crystal  space group  system  theory  remark  result
hydroxylated monoclinic ZrO2(-111), with 4.5 bridging OH per nm²  -  reaction O-H* + O-Zr(NEt2)3* → (O)2Zr(NEt2)2* + HNEt2 (later ligand exchange; following O-H* + Zr(NEt2)4 → O-Zr(NEt2)3* + HNEt2; the grafted Zr is bonded to two O of the surface), 1.33 nm² cell  r2SCAN+rVV10  -  E_HOMO − E_vac of the slab before the reaction step -4.70 eV; lowest unoccupied eigenvalue of the slab prior to the step (E_vac = 0) -1.72 eV; change in the slab's outward dipole per supercell on going from the initial surface to the saddle point -0.02 e Å
amorphous gallium zinc oxide with an atomic Ga:Zn ratio of 5:1  -  O atom (bonded to 2 Ga and 2 Zn at 1.88 to 2.30 Å), defect-free, quenched sample 5  LAK on r2SCAN geometries  such values missed their lab check; a learned potential made the glass  oxygen-17 quadrupolar coupling C_Q -2.97 MHz
Mo3Al  Pm-3n  Ag migration by the vacancy mechanism, on Mo's site, paired with a vacancy of Mo  r²SCAN  -  Bader atomic charge of silver in the transition-state configuration -0.90 e; magnetic moment of Ag at the transition state 0 Bohr magnetons; V_rel (saddle point) 2.0 Å3; shortest Ag-Mo interatomic distance at the saddle point 2.63 angstrom; shortest Ag-Al interatomic distance at the saddle point 2.64 angstrom
Ir(hfac)(CO)2* → Ir(CF3C(O)CC(CF3)O)(CO)2* + H* on Ir(211) with 5.5 CH3 nm⁻² preadsorbed  -  1.82 nm² cell, hfac: hexafluoroacetylacetonate  harmonic transition-state theory on RPBE//rev-vdW-DF2  may be too fast, as any rise to the separated fragments isn't counted  log10 of the reactive sticking coefficient at 300 °C, neglecting site blocking by the layer -17.4
the gas-phase dissociative electron attachment e⁻ + WCl2Br3 → WCl2Br2⁻ + Br  -  -  CCSD(T)//ωB97X-D3(BJ)  not checked against measurements; some of this molecule's thresholds have a large triples correction  0 K thermochemical limit for the reaction -0.28 eV
B2 Ta1  P6/mmm, hexagonal  carbon interstitial (C_i), another low site, C next to 2 B, 1.03 Å from the nearest ideal B site  r2SCAN+rVV10 on rescaled r2SCAN geometries  not checked against measurements; the real crystal is probably full of vacancies, unlike this ideal one  ΔE vs. r2SCAN ground-state site (C coordinated by 2 B, off-site host B), excl. ZPE 0.18 eV
Ru  P63/mmc  cleavage through a sheet of Nb on Ru sites in the (0001) plane, 3.95 Nb per nm² or 1 per 4 primitive cells of the plane, neutral cell, cut between atomic planes 2.13 Å apart  RPBE on rescaled r2SCAN geometries  the same calculation in r2SCAN missed its lab check  change in relaxed cleavage energy per niobium atom (energy of segregation from the crystal to the cleaved surface, negative means embrittlement) -0.13 eV; relative change in relaxed W_sep vs. the pure crystal -1.6 %
gaseous Ta(NtBu)F  -  name: (tert-butylimido)fluorotantalum  G0W0@ωB97X-D3(BJ)//ωB97X-D3(BJ)  not checked against measurements; spin-contaminated  IE of occupied level 1, numbered from the top with degenerate levels merged 7.3 eV; IE of occupied level 2, numbered from the top with degenerate levels merged 9.9 eV; IE of occupied level 3, numbered from the top with degenerate levels merged 12.3 eV; IE of occupied level 4, numbered from the top with degenerate levels merged 12.6 eV; IE of occupied level 5, numbered from the top with degenerate levels merged 13.2 eV; IE of occupied level 6, numbered from the top with degenerate levels merged 14.0 eV
otherwise H-covered Ge(001)-2×1  -  reaction I* + H* → HI(g) (recombinative desorption) at the two atoms of one dimer (Ge-I and Sn-H), 2.56 nm² cell  rev-vdW-DF2//r2SCAN+rVV10  r2SCAN+rVV10 missed its lab check on barriers  energy barrier 1.26 eV; energy barrier of the reverse surface reaction, from adsorbed products 0.03 eV; overall reaction barrier, maximum energy rise from any state to a subsequent state, including product desorption 1.65 eV
hexagonal La2O3  -  silicon–strontium complex (SiLa–SrLa), charge +1, spin 1/2, about C1 symmetry, nucleus: La with 7 O at 2.35 to 2.70 Å, 2.7 Å from the atom with the most spin  HSE06  a lower, rearranged state exists; the isotropic part lacks core polarization  smallest-magnitude principal value of the ¹³⁹La hyperfine tensor -11.1 MHz; principal ¹³⁹La hyperfine coupling of second-largest magnitude -12.5 MHz; largest-magnitude principal value of the ¹³⁹La hyperfine tensor -16.8 MHz
diamond cubic Si  Fd-3m  Au on Si's site next to interstitial Fe, charge -1, spin 2, about Cs symmetry, nucleus: Si with 4 Si at 2.36 Å, 6.05 Å from the atom with the most spin, mean of 2 alike  r2SCAN on HSE06 geometries  the ground state is unsure  net unpaired spin inside the atomic Voronoi polyhedron 0.020 electrons
hydroxylated (1-102) surface of α-Al2O3, with terminal and bridging OH at 4.1 and 4.1 nm⁻² respectively  -  etch step *Al + *OH + HF(g) → *Al-F + H2O(g) (HF turning OH into H2O), 1.22 nm² cell  RPBE//r2SCAN+rVV10  not checked against measurements; a better way to the gas may need less  desorption energy of the gas-phase product 1.04 eV
β-Si3N4(10-10) with 4.5 NH2 and 4.5 NH per nm²  -  band of the C-H stretch of CH3 bonded to N (the lower in wavenumber of 2 such; 3 modes per cell) at the reacting site after the step N-H* + Hf(NMe2)4 → N-Hf(NMe2)3* + HNMe2, 1.3 nm² cell  PBEsol  the product may have lower forms  mean bond distance of the stretching bonds 1.116 angstrom
the second intermediate in the aqueous cleavage of the Nb-O bond of NbO(OH)2-ONbO(OH)2 (a cluster model of Nb2O5) by H2O2 (keeping its O-O bond)  -  3 further explicit waters, etchant at 1 mol/L, a path on which the metal first binds the new group; at this point: with the bond whole and a new group other than water on the metal  ωB97M-V/SMD//B3LYP-D4  -  Wiberg bond index of the Nb–O bond to the leaving group 0.23
the reaction SiH2I2* → SiH2I* + I* on Si-terminated tetragonal WSi2(112) precovered with 5.6 I per nm²  -  1.24 nm² cell  rev-vdW-DF2  not checked against measurements; the surface itself rearranges; the layer rearranges into a higher form than its reference, and a lower one may exist; an adsorbed state may be short-lived; the layer has a lower arrangement that the search missed; may include a further rebuilding of the surface  reaction energy with each species adsorbed separately 0.62 eV
fluorinated wurtzite ZnO(10-10), with 11.9 F per nm²  -  C atom (in C5H7O2; bonded to H and 2 C) of reacted acetylacetone (enol) (split into C5H7O2 (on Zn) and H (on O)), coverage 0.75 per nm²  PBEsol ΔSCF on r2SCAN+rVV10 geometries  not checked against measurements; the surface is metastable, as it has a lower form; other products may be lower  C 1s binding energy shift relative to C bonded to H and 2 C in gas-phase acetylacetone 0.15 eV